Calculated properties

When the TiF4 + SiCl(CH3)3 → TiClF3 + SiF(CH3)3 ligand-exchange transition state in the gas phase (reaction path with 2S+1 = 1) is calculated with ωB97X-D3(BJ), the breaking Ti–F bond length is 1.97 Å, the Ti–F Mayer BO (bond being broken) is 0.43, the breaking Si–Cl bond length is 2.49 Å, the Si–Cl Mayer BO (bond being broken) is 0.46, the interatomic distance R(Ti-Cl) of the incipient bond is 2.36 Å and the Mayer bond order of the forming Ti-Cl bond is 0.70.
When substitutional tantalum on the hafnium site paired with the hydrogen interstitial (Ta_Hf–H_i) in ordered Hf0.5Zr0.5O2 (space group Pc, monoclinic) (polar o-phase, Hf/Zr on alternating (001) planes, q = -1, defect point group C1) is calculated with RPBE at r²SCAN's lattice, the H–Ta bond length at the defect is 1.832 Å.
We ran PBEsol on rescaled r²SCAN geometries on interstitial oxygen diffusion in NbB2 (space group P6/mmm, hexagonal) (remark: not checked against measurements; the real crystal is probably full of vacancies, unlike this ideal one) and found that its migration energy E_m within the (001) plane excluding ZPE is 0.87 eV and its activation energy for migration in the (001) plane including r2SCAN zero-point energy is 0.83 eV.
When a Zn atom (bonded to 4 O at 1.94 to 2.04 Å) in amorphous indium gallium zinc oxide with an atomic ratio of In:Ga:Zn = 2:1:3 (no defects, quench #5) is calculated with HSE06 on r²SCAN geometries (remark: such values missed their lab check; a learned potential made the glass), the ⁶⁷Zn quadrupole coupling constant (C_Q) is 20.0 MHz.
We ran DFT-HSE06 on substitutional zinc on the hafnium site (Zn_Hf) in hafnon (HfSiO4) (charge -1, spin 1/2, about Cs symmetry, nucleus: Zn with 6 O at 2.06 to 2.26 Å, part of the defect, 2.7 Å from the atom with the most spin) (remark: this charge is never the stable one) and found that its zinc-67 nuclear quadrupole coupling constant (NQCC) is 15.9 MHz, its EFG asymmetry (V_xx − V_yy)/V_zz is 0.14, its atomic spin population (Voronoi partitioning) is 0.001 electrons, its s-projected spin magnetization within the atom's PAW sphere is -0.001 electrons, its local p-channel spin population (PAW-sphere projection) is -0.002 electrons and its integrated d spin density inside the atomic PAW sphere is 0.005 electrons.
When substitutional silicon on the yttrium site (Si_Y) in cubic Y2O3 (charge +2, spin 1/2, on the Y site with 6 O at a mean 2.28 Å, about C1 symmetry, nucleus: Y with 6 O at 2.21 to 2.48 Å, 2.23 Å from the atom with the most spin) is calculated with DFT-HSE06 (remark: the isotropic part lacks core polarization), the smallest-magnitude principal value of the ⁸⁹Y hyperfine tensor is 8.29 MHz, the ⁸⁹Y hyperfine A-tensor eigenvalue of second-largest magnitude is 8.47 MHz and the ⁸⁹Y principal hyperfine coupling constant (largest in magnitude) is 8.91 MHz.
We ran r²SCAN+rVV10 on the band of the O-H stretch of weakly hydrogen-bonded OH bonded to Si (the higher in wavenumber of 2 such; 2 modes per cell) at the reacting site before the step Hf-O-H* + ZrCl4 → Hf-O-ZrCl3* + HCl (earlier: HfCl4 binds at O-H and loses Cl as HCl, then H2O replaces the grafted group's Cl with OH, releasing HCl (three times)) on α-cristobalite SiO2(101) surface with 4.9 single silanol groups per nm² (cell area 1.6 nm²) (remark: such values missed their lab check in r2SCAN+rVV10) and found that its mean harmonic wavenumber weighted by IR intensity is 3762 1/cm and its harmonic frequency ω of the deuterated analog (D for H) is 2740 1/cm.
When interstitial tungsten diffusion in NbSi2 (space group P6_222, hexagonal) is calculated with RPBE on r²SCAN geometries (remark: not checked against measurements), the migration barrier in all three dimensions is 0.82 eV and the formation energy of the highest transition state for W migration, referenced to bulk W is 5.78 eV.
When the etch step (*N)2(*NH)SiF + HF(g) + HF(g) → (*N)(*NH)SiF2 + *NH + HF(g) (HF breaking the Si-N back bond (to *N), with a second HF as the proton's relay) on a-Si3N4 with coverages of 4.3 nm⁻² for F and 4.3 nm⁻² for NH (central Si with r(Si–F) = 1.59 Å and r(Si–N) = 1.69, 1.80, 1.84 Å before reaction, scissile bond 1.80 Å, A_cell = 1.16 nm²) is calculated with r²SCAN+rVV10 (remark: one patch of a glass that a learned potential made; one site of one small amorphous model; the surface is metastable, as it has a lower form), the Si-F distance at the transition state (a bond that the reaction forms) is 2.23 Å, the F-H distance at the transition state (a bond that the reaction forms) is 1.15 Å, the N-H distance at the transition state (a bond that the reaction forms) is 1.15 Å, the F-H distance at the TS (shorter of the two bonds cleaved) is 1.12 Å, the transition-state F-H bond length, longer of the two bonds broken is 1.35 Å and the scissile Si–N bond length in the transition structure is 2.00 Å.
When gaseous MoO2Cl(OiPr) (name: chloro(isopropoxo)dioxomolybdenum) is calculated with G0W0@ωB97X-D3(BJ)//ωB97X-D3(BJ) (remark: not checked against measurements), the binding energy of occupied level 19, counted from the highest, with levels of like energy grouped is 24.7 eV, the binding energy of occupied level 20, counted from the highest, with levels of like energy grouped is 25.3 eV, the binding energy of occupied level 21, counted from the highest, with levels of like energy grouped is 28.3 eV and the binding energy of occupied level 22, counted from the highest, with levels of like energy grouped is 31.2 eV.
When an In atom (bonded to 6 O; 2.62 Å from the defect) at interstitial H (charge +1; as a hydroxyl; nearest metals Ga at 2.5 Å, In at 2.6 Å, In at 2.6 Å, In at 2.9 Å and In at 3.1 Å) in amorphous indium gallium zinc oxide with an atomic ratio of In:Ga:Zn = 5:1:3 is calculated with DFT-r2SCAN (remark: not checked against measurements; a learned potential made the glass; without the cell's charged background, about 0.2 eV higher per unit of positive charge; with the core hole its sign may differ), the initial-state ΔBE(In 1s) vs. the In mean in the defect-free film is 0.20 eV and the initial-state In 1s core-level shift (CLS) from the same atom's binding energy in the pristine structure is 0.28 eV.
When the gas-phase dissociative electron attachment e⁻ + CoCp(C2Me2)(CO) → CoCp(C2Me2)⁻ + CO (C2Me2: 2-butyne) is calculated with PBE0-D3(BJ)//ωB97X-D3(BJ) (remark: not checked against measurements), the thermodynamic energy threshold E_thr at 0 K is 0.20 eV.
When the reaction tmm* → CH2C(CH)CH2* + H* on Al-terminated NiAl(100) (tmm: trimethylenemethane) is calculated with optB88-vdW//rev-vdW-DF2 (remark: the same calculation in rev-vdW-DF2 missed its lab check), the E_TS − E_IS, with the adsorbed reactant as initial state is 1.53 eV.
When substitutional carbon on the nitrogen site paired with substitutional carbon on the nitrogen site (C_N–C_N) in h-BN (at the measured lattice, charge -1, spin 1/2, about C2v symmetry, nucleus: B with 1 N at 1.47 Å and 2 C at 1.48 Å, 1.48 Å from the atom with the most spin) is calculated with r²SCAN on HSE06 geometries, the ¹¹B quadrupolar coupling constant C_Q is 4.07 MHz and the atomic spin population (Voronoi partitioning) is -0.037 electrons.
When substitutional carbon on the arsenic site paired with a missing arsenic atom (C_As–v_As) in zinc-blende AlAs (space group F-43m, cubic) (charge +2, Cs symmetry, local vibrational mode: the 7th highest of 8, in a phonon gap) is calculated with DFT-r2SCAN (remark: its lab check passed, but had no case like this; the structure may be metastable in r2SCAN), the Δω_harm (¹²C→¹³C at defect C) is -1.1 1/cm.
We ran DFT-HSE06 on Tc on Al's site in alpha-Al2O3 (space group R-3c) (charge -1, spin 1/2, about C3 symmetry, nucleus: O with 3 Al at 1.79 to 1.92 Å and 1 Tc at 2.07 Å, 2.07 Å from the atom with the most spin, mean of 3 alike) and found that its ¹⁷O Fermi contact term is -2.20 MHz, its anisotropic ¹⁷O hyperfine coupling constant b (A∥ = a + 2b) is -3.36 MHz, its ¹⁷O C_Q is 2.20 MHz, its EFG asymmetry (V_xx − V_yy)/V_zz is 0.62, its atomic spin population (Voronoi partitioning) is 0.025 electrons and its local p-channel spin population (PAW-sphere projection) is 0.008 electrons.